Computed values

At the r²SCAN level, Ga5Al4 [I4/mmm] shows a product of resistivity and electron mean free path along the least favourable axis of 6.27 ×10⁻¹⁶ Ω m².